crystal; space group; case; functional; remark; result
baddeleyite (ZrO₂); -; Rh_Zr defect, spin-polarized, total moment 1 μB at charge state -4 and 0 μB at charge state -5, not the lowest-energy structure but a metastable one at charge state -4; HSE06; "one charge is never the lowest (negative U); it has rearranged away from the named sites; one vibration describes it poorly; such barriers missed their lab check, and real ones can be far lower"; "height of the crossing point above the initial-state minimum in the configuration coordinate diagram, electron capture at q = -4 0.13 eV; electron capture barrier from Marcus theory (initial charge state -4) 0.05 eV"
isolated neutral He–Li atom pair; -; lowest-energy electronic state found; scalar-relativistic r2SCAN; -; "highest occupied one-electron energy level at an internuclear separation of 1.2 Å -2.78 eV; highest occupied one-electron energy level at an internuclear separation of 1.3 Å -2.77 eV; highest occupied one-electron energy level at an internuclear separation of 1.4 Å -2.77 eV; highest occupied one-electron energy level at an internuclear separation of 1.5 Å -2.78 eV; highest occupied one-electron energy level at an internuclear separation of 1.6 Å -2.80 eV; highest occupied one-electron energy level at an internuclear separation of 1.8 Å -2.85 eV"
an isolated pair of neutral Mg and Nb atoms; -; lowest electronic state found; scalar-relativistic r2SCAN; -; "highest occupied one-electron energy level at an internuclear separation of 1.8 Å -3.66 eV; highest occupied one-electron energy level at an internuclear separation of 2 Å -3.37 eV; highest occupied one-electron energy level at an internuclear separation of 2.2 Å -3.20 eV; highest occupied one-electron energy level at an internuclear separation of 2.4 Å -3.11 eV; highest occupied one-electron energy level at an internuclear separation of 2.6 Å -3.09 eV"
GaP; P6₃mc; 1/3[1̄1̄23](112̄2) slip, interplanar spacing 1.23 Å at the slip plane; LDA on r2SCAN geometries; not checked against measurements; γus (normal and lateral relaxation) 2017 mJ/m²
amorphous Ga2O3; -; "Ga atom (with a share of the trapped electrons; neighbours O at 1.89, 1.98, 2.03 and 2.04 Å; nearest metal Ga at 2.45 Å; 1.5 Å from the defect) at an O vacancy (charge 0; the missing O was bonded to 3 Ga; nearest metals Ga at 1.4 Å, Ga at 1.5 Å, Ga at 2.3 Å, Ga at 3.2 Å and Ga at 3.6 Å)"; r2SCAN ΔSCF; "not checked against measurements; a learned potential made the glass"; Ga 2p XPS binding energy shift vs. the mean over Ga atoms in the defect-free film -0.92 eV
*WOF₂ → *WF₂ + *O on t-WSi₂(112) (tetragonal phase, Si-terminated); -; -; rev-vdW-DF2; this method missed its lab check; "activation barrier relative to the adsorbed reactant 0.77 eV; ETS relative to the gas-phase reactant -2.70 eV"
Ir(cyclo[CCHCHCHCH])(CO)2 adsorbed on Si-terminated IrSi(011) (axes b < a < c); -; -; rev-vdW-DF2; this method missed its lab check; formation energy w.r.t. Ir(s) + CH₄(g) + H₂O(g) + H₂(g) 7.96 eV
amorphous multicomponent oxide with In, Ga and Zn cations in a mole ratio of 5:1:6; -; "In atom (neighbours O at 1.98, 2.10, 2.10, 2.28 and 2.56 Å; nearest metal Ga at 3.08 Å; 2.72 Å from the defect) at an O vacancy holding one H (charge 0; as H on metal; the missing O was bonded to 3 In and 1 Ga; nearest metals In at 2.2 Å, Ga at 2.5 Å, In at 2.7 Å, In at 2.9 Å and Zn at 3.4 Å)"; r2SCAN; "not checked against measurements; a learned potential made the glass; it may ionize in a larger cell; this method's Ga and In couplings were 30 to 70% too small in two measured radicals; the isotropic part lacks core polarization; this form is never the stable one in HSE06"; "isotropic hyperfine interaction with the indium-115 nucleus 91.9 MHz; ¹¹⁵In hyperfine interaction along the principal axis of weakest coupling 90.3 MHz; intermediate-magnitude principal value of the ¹¹⁵In hyperfine tensor 91.0 MHz; largest-magnitude principal value of the ¹¹⁵In hyperfine tensor 94.5 MHz"
bare Cu(111) slab; -; "reaction Hf(NO3)4 → HfN4O12* (with its ring open) at a full inhibitor layer of acetylacetone (enol) (bound by Hacac → C5H7O2* + ½ H2; 2.7 per nm²), less one molecule per cell,, at a gas pressure of 10 Pa, in a 1.48 nm² simulation cell"; transition-state theory on r2SCAN+rVV10; "not checked against measurements; an upper limit; with estimated vibrations"; log10 γ (γ = reaction probability per collision) at 250 °C 0.0
(2×1)-reconstructed silicon (100) surface with one bromine atom bonded to each dimer atom; -; one impact of a neutral 35 eV Ar atom, incident along the normal, aimed at a point 0.1 Å from the highest Si atom, on a line that passes 0.77 Å from Br 2.1 Å above the top and 0.10 Å from Si at the top, slab at 0 K; PBEsol on r2SCAN geometries; "not checked against measurements; a longer run might end differently; one trajectory, not a mean"; net impact-induced energy change after slab relaxation, counting departed species at rest and taking the unimpacted slab plus free projectile as zero 1.97 eV
gaseous SiClBr3⁺; -; doublet, cation of: tribromochlorosilane; ωB97X-D3(BJ); -; "interatomic distance d(Si-Cl) 1.971 angstrom; smallest silicon–bromine internuclear separation (central atom to ligand) 2.121 angstrom; longest Si(center)–Br(ligand) distance 2.240 angstrom; θ_min(Br–Si–Br) 80 degrees; largest ∠Br–Si–Br 114 degrees; minimum Br-Si-Cl angle 113 degrees"
surface reaction TiHCl₃(ads) + H(ads) → TiCl₃(ads) + H₂(ads) on γ-TiAl(110), Al-terminated; -; -; rev-vdW-DF2; "this method missed its lab check; the saddle is only one stage's, and another may be higher; DFT didn't follow the whole path"; barrier height from the separately adsorbed reactants 1.47 eV
amorphous multicomponent oxide with In, Ga and Zn cations in a mole ratio of 2:2:1; -; "Ga atom (bonded to 4 O; 3.28 Å from the defect) at interstitial H (charge +1; as a hydroxyl; nearest metals Ga at 2.2 Å, Ga at 2.5 Å, Ga at 2.7 Å, In at 2.8 Å and Ga at 3.3 Å)"; r2SCAN; "such values missed their lab check; a learned potential made the glass"; "C_Q (e²qQ/h) of ⁷¹Ga -12.3 MHz; electric field gradient asymmetry parameter 0.59"
polar o-phase (Pca21) HfO₂ (011) film with 8 layers of metal ions and vacuum on both sides; -; P ∥ c, 3 HCl(ads) per face, 37 Å² cell; r2SCAN+rVV10; "not checked against measurements; it may have no barrier to the lower form; only metastable"; "mean bond length of Cl bound to 1 cation (at the polarization's negative face) 2.50 Å; mean Bader charge of Cl bound to 1 cation (at the polarization's negative face) -0.68 e; average bond length d_avg of Cl coordinated to 2 metal atoms at the surface with negative polarization charge 2.66 angstrom; mean atoms-in-molecules (AIM) charge per Cl atom bonded to 2 cations at the negative (P−) polar face -0.69 e; average bond length d_avg of O coordinated to 3 metal atoms at the surface with negative polarization charge 2.04 angstrom; mean atoms-in-molecules (AIM) charge per O atom bonded to 3 cations at the negative (P−) polar face -1.28 e"
Si₃₆F₈O₆₈ model of FSG (SiOF) containing 7 atom % F; -; reaction Si-O + HF → Si-F + H-O of one molecule with one Si-O bond, for a single 1.62 Å bond selected for its low transition-state energy, attacked Si coordinated by 1 F and 3 O, leaving O by 2 Si, Si–O–Si angle 122°; r2SCAN on r2SCAN+rVV10 geometries; "not checked against measurements; the glass is a bond-switching model"; pre-reaction complex (PRC) formation energy from the free gas molecule and the empty glass host -0.29 eV
a shorted capacitor of tetragonal (P4mm) PbTiO3 (001) between SrO-ended SrRuO3(001) electrodes; -; 17 cation planes thick, ending in TiO2, cubic perovskite SrRuO3 strained to fit the film, abrupt single-domain model, with Zr in place of all the outermost cations at its top interface, polarized away from the top interface; PBEsol on r2SCAN+rVV10 geometries; "the same calculation in HSE06 missed its lab check; sensitive to spin; carriers spilled into the film in r2SCAN+rVV10, so barriers and fields reflect a pinned band edge, not the interface"; "electron barrier height for polarization directed away from the interface 0.73 eV; electron injection barrier at the electrode to which the polarization points -0.33 eV; p-type Schottky barrier with polarisation pointing away from the interface 0.90 eV; depth of the valence-band maximum below the electrode Fermi level (P toward the interface) 1.96 eV"
isolated neutral O–Pt atom pair; -; state: lowest found, energy reference: free atoms; scalar-relativistic PBE0; not checked against measurements; "interatomic potential at 0.5 Å 936.9 eV; interatomic potential at 0.6 Å 507.0 eV; interatomic potential at 0.7 Å 280.0 eV"
OH-terminated amorphous SiO₂ (4.1 OH nm⁻²); -; reaction O-H* + SiH3(NSi2H6) → O-SiH3* + disilazane, at a gas pressure of 10 Pa, in a 1.45 nm² simulation cell; transition-state theory on rev-vdW-DF2//r2SCAN+rVV10; "this method missed its lab check on sticking probabilities; one patch of a glass that a learned potential made; the slab has a lower form"; "activation energy of the reaction from the adsorbed state, from the local Arrhenius slope at 250 °C 0.42 eV; common logarithm of the forward reaction rate coefficient (per second, from the adsorbed state) at 250 °C 7.0; common logarithm of the rate coefficient for the reverse process (per second) at 250 °C 3.3; log10 γ (γ = reaction probability per collision) at 250 °C -5.1"
a 3-atom Mn cluster on bare AlN(10-10); -; lowest form found, unreacted with the surface; PBEsol; "the same calculation in r2SCAN+rVV10 missed its lab check; the flat form isn't level"; "Eb = [n E_adatom/slab − E_cluster/slab − (n − 1) E_slab]/n 0.48 eV; E_(N−1) + E1 − EN (adsorbed clusters and isolated adatom) 0.55 eV; per-atom atomization energy of the supported cluster, to free atoms and the bare surface 2.83 eV"
unmodified ruthenium (0001); -; ordered monolayer of the carboxylic acid C12H24O2 (R-COOH → RCOO* + ½ H2, R = undecyl), molecular coverage 4.54 nm⁻², 2 per periodic cell; r2SCAN+rVV10 on rev-vdW-DF2 geometries; not checked against measurements; "monolayer formation energy per molecule from the uncoated substrate and the vapor (negative values favorable) -2.46 eV; bare-surface work function Φ0 5.16 eV"
reaction Rh(EtCp)* → Rh(cyclo[C(CHCH3)CHCHCHCH])* + H* on Rh(111); -; -; harmonic transition-state theory on optB88-vdW//rev-vdW-DF2; the same calculation in rev-vdW-DF2 missed its lab check on barriers; "log10 kf(200 °C) in s⁻¹ 4.3; log10 kf(300 °C) in s⁻¹ 5.7; log10 kf(400 °C) in s⁻¹ 6.8; base-10 logarithm of the per-site reverse rate constant in s⁻¹ at 300 °C and unit coverages 4.8"
SiMe3Cl adsorbed on amorphous Si3N4 with 4.3 NH2 and 4.3 NH per nm²; -; molecular adsorbate, areal density 0.86 nm⁻²; r2SCAN+rVV10; "one small patch, and a learned potential made the glass; the surface is metastable, as it has a lower form"; "surface preparation energy (distortion to the adsorption geometry) 0.01 eV; ΔE_def of the adsorbate 0.01 eV; interaction energy of the deformed adsorbate and surface -0.55 eV; nonlocal correlation contribution to the adsorption energy (dispersion) -0.30 eV"
thermal ALD of IrAl on Al/Ir-terminated IrAl(110) from Ir(C2H4)2Cp, then AlH3(N(CH3)3); -; doses: 10 Pa for 2 s then 100 Pa for 10 s, with 5 s purges; a mean-field microkinetic model on r2SCAN+rVV10//rev-vdW-DF2 (worse than guessing on published processes); "this model missed its lab check; the model has no sink for the precursor's carbon, so any that stays limits growth; no growth of IrAl, with solid C favoured; that may be false, as this functional puts deposition too far uphill; not yet steady"; "net Al deposition per ALD cycle at 100 °C 0.00 atoms/nm²; net Ir deposition per ALD cycle at 100 °C 0.00 atoms/nm²"
V_O near the interface of amorphous HfO₂ deposited on monolayer WS₂; -; 1.1 Å into the amorphous HfO2 from interface 1, total charge +2, reaction: H in the O vacancy + H on a nearby anion → the vacancy + H2; HSE06+D3(BJ); "one path at one site in one model; may include a change elsewhere in the stack; the reactants have a lower arrangement; not checked against measurements"; "barrier for the forward reaction 1.18 eV; energy difference between final and initial states, E_f − Ei -0.06 eV"
aqueous [Ru(C2O4)(H2O)4]; -; "octahedral, singlet, ligand bound by 2 carboxyl O; ligand, in any protonation state: oxalate"; ωB97M-V/SMD//B3LYP-D4 with no outer waters; -; "IAO-derived charge on the ruthenium atom 0.90 e; intrinsic atomic orbital charge on the oxalate ligand -1.53 e; average IAO charge per water ligand 0.16 e; most positive IAO partial charge among the hydrogen atoms 0.435 e"
hydroxylated wz-ZnO(0001) with a bridging OH density of 5.6 nm⁻², after 1.8 nm⁻² of the OH were replaced by Cl; -; reaction OH(surface) + 1/2 Cl2(g) → Cl(surface) + 1/2 O2(g) + 1/2 H2(g), 1.08 nm² surface cell; r2SCAN+rVV10; "not checked against measurements; a rebuilt layer, which a real surface needn't reach; the polar slab has an unscreened field"; coverage-averaged reaction energy, 0 → this coverage 0.38 eV
gaseous InCl2(NMe3); -; name: dichloro(trimethylamine)indium; r2SCAN-D4//ωB97X-D3(BJ); not checked against measurements; "ionisation energy (vertical) 7.72 eV; adiabatic IE 6.80 eV; EA (vertical) 1.66 eV; adiabatic electron affinity (AEA) 2.51 eV; vertical electron detachment energy of the anion 3.15 eV"
silicon nitride wet-etch step in which aqueous F⁻ with NH₄⁺ breaks the Si-N bond of the model cluster Si(OH)₃-NH₂; -; 3 additional explicit water molecules, 1 M preassociated etchant, associative pathway; LC-ωPBE-D3(BJ)/SMD//B3LYP-D4; "this method missed its lab check; the change with temperature is unreliable; ωB97M-V's Si-N barriers are far below those from measured etch rates"; common logarithm of the transition-state theory (TST) rate per bond per second with 1 molar pre-associated etchant at 80 °C 4.6
amorphous Ga-Zn oxide (Ga:Zn = 5:1); -; "Ga atom (neighbours O at 1.78, 1.84, 1.90 and 1.91 Å; nearest metal Ga at 2.92 Å; 4.43 Å from the defect) at an O vacancy (charge +1; the missing O was bonded to 3 Ga; nearest metals Ga at 1.5 Å, Ga at 1.9 Å, Ga at 2.2 Å, Ga at 3.2 Å and Ga at 3.6 Å)"; r2SCAN; "a learned potential made the glass; this form is never the stable one in HSE06"; "s-orbital spin population in the atom's PAW sphere 0.001 electrons; p-electron spin moment of the atom within its PAW sphere 0.002 electrons; spin-up minus spin-down d occupation in the atom's PAW sphere 0.001 electrons"
the gas-phase dissociative electron attachment e⁻ + IrMeCl2 → IrCl2 + CH3⁻; -; -; PBE0-D3(BJ)//ωB97X-D3(BJ); not checked against measurements; 0 K thermochemical threshold energy 2.45 eV
amorphous In-Ga-Zn oxide (In:Ga:Zn = 1:2:1); -; -; G0W0 from r2SCAN; "a learned potential made the glass; larger cells give narrower gaps"; computed band gap counting localised tail states as part of the bands 3.27 eV
HBr-covered rutile TiO₂(110) (7.8 HBr/nm², initially bare); -; reaction HBr(g) → HBr(surface, split or whole), 1.15 nm² surface cell; HSE06//r2SCAN+rVV10; "not checked against measurements; sensitive to the slab's thickness"; "coverage-averaged reaction energy, 0 → this coverage -0.49 eV; avg. reaction energy, initial coverage 5.2 nm⁻², final coverage as stated -0.56 eV"